Simulation summary

Compound, Space group, System, Theory, Result
Zr5Sb3P, "P63/mcm, hexagonal", "neutral vacant Sb site, calculated in a cell of 36 atoms", r²SCAN, average outward movement of the atoms coordinating the defect site -0.030 Å; displacement d_max of the most displaced host atom 0.160 Å
RhGa4, "P-421c, tetragonal", "(110) surface, 10.5 Å thick film", GGA-PBEsol, WF 4.4 eV